Calculated properties

Compound & Space group & System & Method & Remark & Result \\
\hline
tetragonal Cu$_2$TiHfGe$_4$ & P4mm, tetragonal & neutral hafnium-site vacancy, 32-site supercell, all Δμ = 0 relative to the elemental phases & r²SCAN+SOC & doubtful: it includes the strain energy of another functional's geometry & formation energy 3.56 eV \\
Mg2MnNi3 & P63/mmc & - & PBEsol & - & volume 13.1 Å³/atom \\